Simulation summary

At the r²SCAN level, Al₄Ca₂InZn₃ (P4̄m2, No. 115) shows a shortest Zn–Al bond length of 2.48 Å, a shortest In–Al bond length of 2.71 Å and a shortest Ca–Zn bond length of 3.20 Å. According to r²SCAN, BaCa₂Cu (Cmcm, No. 63) has a Bader volume averaged over Ba sites of 38.9 Å³, a Bader volume averaged over Ca sites of 29.3 Å³ and a Bader volume averaged over Cu sites of 52.4 Å³. At the r²SCAN level, CaMn₄P₁₂ (Im3̄, No. 204) shows a total magnetic moment per atom of 0.3 μB/atom. At the r²SCAN level, AsORuSm (P4/nmm, No. 129) shows a mean imaginary part of the interband dielectric function from 800 to 2500 nm of 4.3. At the r²SCAN+U level, Cl₂Co₄O₉Se₃ (Pnma, No. 62) shows a formation energy of -1.1 eV/atom. According to r²SCAN, CaHf₄Rh₅ (P4/mmm, No. 123) has a K_0 of 127 GPa. According to r²SCAN+rVV10, Cr2Te2BrCl (Pmm2) has a mean atomic volume of 25 A^3/atom. At the r²SCAN level, Au₂Mg₃Zr (Pmc2₁, No. 26) shows a real part of the relative permittivity at 633 nm of -8.8 and an imaginary part of the dielectric function at 633 nm of 21. At the r²SCAN level, Ti5Zn3 (P4/mmm) shows a d ln μ/d ln V of the magnetic moment μ of 2.26 and a bulk modulus under hydrostatic loading of 120 GPa. According to r²SCAN, Mg2Ni2Sn (C2/c) has an imaginary dielectric function ε_2 (interband only) at 0.5 eV of 41, an imaginary dielectric function ε_2 (interband only) at 0.75 eV of 48, an imaginary dielectric function ε_2 (interband only) at 1 eV of 37, an imaginary dielectric function ε_2 (interband only) at 1.25 eV of 32, an imaginary dielectric function ε_2 (interband only) at 1.5 eV of 24 and an imaginary dielectric function ε_2 (interband only) at 2 eV of 20. At the r²SCAN + spin-orbit coupling level, C₄H₁₀CaN₈O₆ (P1̄, No. 2) shows a spin-orbit-induced spin splitting in the valence band of 0.00 meV, a valence-band spin-splitting strength α_v of 0.00 eV Å, a conduction band spin-splitting energy of 0.00 meV and a conduction-band spin-splitting coefficient α of 0.00 eV Å. At the r²SCAN level, GdLiPtSn (F4̄3m, No. 216) shows a modulus of elasticity in shear of 52.1 GPa, a modulus of elasticity of 133 GPa, a lateral contraction ratio ν of 0.28, a D_calc of 10.4 g/cc, a bulk modulus under hydrostatic loading of 99.6 GPa and a universal elastic anisotropy index of 0.37. At the r²SCAN level, 119Sn Mössbauer spectroscopy of CuIn₃Sn (C2/m, No. 12) shows a tin isomer shift referenced to SnO₂ or CaSnO₃ of 2.51 mm/s, a Mössbauer quadrupole splitting of tin of 0.44 mm/s, an electric field gradient V_zz at Sn of -5.25 ×10²¹ V/m² and an EFG asymmetry parameter η at the Sn site of 0.04. At the r²SCAN+rVV10 shifted to the HSE06 gap level, BaLa₂S₄ (Pnma, No. 62) shows a theoretical energy difference ΔE (absorption onset minus band gap) of 0.54 eV, a threshold energy for direct absorption of 10 per micrometer of 3.71 eV, an absorption coefficient at 589 nm from direct transitions of 0.00 per μm and an ideal solar cell efficiency for a 0.5 μm thick absorber with direct absorption only of 2.5 %. According to r²SCAN, CoGa₂Mn (I4/mmm, No. 139) has a maximum integrated spin magnetization within an atomic sphere of 3.53 μB. According to r²SCAN, Ga₂MgRuSr (P4/mmm, No. 123) has a second-order elastic constant C11 of 218 GPa, a second-order elastic constant C12 of 12.4 GPa, a second-order elastic constant C13 of 2.8 GPa, a second-order elastic constant C33 of 172 GPa, a second-order elastic constant C44 of 6.7 GPa and a second-order elastic constant C66 of 10.5 GPa.